Calculated properties

PBEsol predicts that silver copper selenide in P4/nmm ([110] axis strained uniaxially by +0.5%) has a unit-cell edge length a of 4.071 Å, a c lattice constant of 6.107 Å, a density ρ of 8.218 g/cm3, a nearest-neighbor distance averaged over all atoms of 2.610 Å, a d_min(Ag–first shell) of 2.692 Å and a longest Ag bond length in the first coordination shell of 2.904 Å. In experiments on unstrained AgCuSe (Cu2Sb type, P4/nmm), a = 4.08, c = 6.29 Å. In experiments on unstrained AgCuSe (tetragonal, P4/nmm), the density is 7.91 g/cm³.